{"compound": "interstitial O in amorphous In-Ga-Zn oxide (In:Ga:Zn = 1:1:2)", "system": "at a site where it rests at charge 0 as a peroxide ion, with O bonded to Ga at 1.93 Å, Zn at 2.04 Å, and O bonded to Ga at 1.89 Å, Zn at 1.97 Å", "method": "r2SCAN", "remark": "a learned potential made the glass; not checked against measurements, and a related check on crystals missed; one site in one model; includes a lasting rearrangement of the glass", "(−2/0) thermodynamic transition level above the valence band edge [eV]": 0.16}
{"compound": "Mo3Al", "space_group": "Pm-3n", "system": "dissolved Ag, rich limits set by the pure elements or spontaneous vacancies, ignoring other compounds", "method": "RPBE on r2SCAN geometries", "remark": "the same calculation in r2SCAN missed its lab check; this route is in doubt", "activation energy for Mo-vacancy-mediated diffusion at equilibrium under Mo-rich conditions, referenced to the most stable site [eV]": 6.05, "Al-rich equilibrium activation enthalpy of diffusion via V_Mo, with its most stable site as the zero of energy [eV]": 4.91}
{"compound": "thermal atomic layer deposition of Ir by sequential exposure of Ir(211) to (η⁵-C₅H₄Et)Ir(η⁴-1,3-C₆H₈) and N2H4", "system": "doses: 10 Pa for 2 s then 100 Pa for 10 s, with 5 s purges, chd: 1,3-cyclohexadiene", "method": "a mean-field microkinetic model on rev-vdW-DF2 (worse than guessing on published processes)", "remark": "this model missed its lab check; every site acts as a step edge in the model; the precursor already loosens a ligand as it lands; the model has no sink for the precursor's carbon, so any that stays limits growth; rests on which adsorbates are assumed to crowd each other; the precursor may go on decomposing, so the real window may end far lower; the film may be impure; by-products leave only because the model's crowding weakens their binding", "T_low of the atomic layer deposition window, scanned from 50 to 400 °C [°C]": 375}
{"compound": "clean NiSi(010) surface (indexed in Pnma with b as the shortest axis)", "system": "C atom (bonded to 3 H and C; one of 3 alike) of intact adsorbed tBuOH, coverage 0.89 × 10¹⁴ cm⁻²", "method": "RPBE ΔSCF on r2SCAN+rVV10 geometries", "remark": "its lab check passed, but had no case like this; the thin slab distorts; the surface is metastable, as it has a lower form; the hole is probably overscreened in this small cell", "binding energy of the C 1s photoemission line (zero at the Fermi level, calibrated using one measured line) [eV]": 285.44}
{"compound": "anatase (titanium(IV) oxide)", "system": "K in an interstitial position, at the global minimum of its migration energy profile", "method": "r2SCAN", "remark": "not checked against measurements", "relaxation volume of the defect with charge +1, electron chemical potential at the VBM [Å³]": 17.4, "relaxation volume in charge state +1 with the Fermi level at the conduction band minimum [Å³]": 16.9}
{"compound": "amorphous In-Zn-O with In:Zn = 2:1", "system": "O atom (bonded to 2 In and 1 Zn; to 2 In and 2 Zn without the defect; 3.45 Å from the defect) at interstitial H (charge -1; as H on metal; nearest metals In at 2.0 Å, In at 2.1 Å, In at 2.8 Å, In at 3.0 Å and Zn at 3.0 Å)", "method": "LAK on r2SCAN geometries", "remark": "such values missed their lab check; a learned potential made the glass; usually not the lowest form at this charge; includes a lasting rearrangement of the glass", "NQCC C_Q for ¹⁷O [MHz]": 3.02}
{"compound": "amorphous Ga-Zn-O with Ga:Zn = 1:2", "system": "O atom (neighbours Ga at 1.81 Å (which has 4 O), Zn at 1.94 Å (4 O), Zn at 2.02 Å (4 O), Zn at 2.21 Å (4 O)), defect-free, melt-quenched sample 4", "method": "r2SCAN ΔSCF", "remark": "not checked against measurements; a learned potential made the glass", "O 1s chemical shift in binding energy, referenced to the average of all O sites in the defect-free film [eV]": 0.12}
{"compound": "Ga dangling bond (backed by three N) with Ge in place of the Ga near the interface of HfO2 on GaN(0001)", "system": "0.7 Å from the HfO2/Ga-face GaN(0001) interface (interface 1), on the GaN side", "method": "HSE06", "remark": "one site in one model", "net spin magnetic moment in charge state +2 [Bohr magnetons]": 0.00, "Ge–N bond length, the shortest bond of the Ge atom, in charge state +2 [angstrom]": 1.804, "q_IAO(Ge), charge state +2 [e]": 1.34}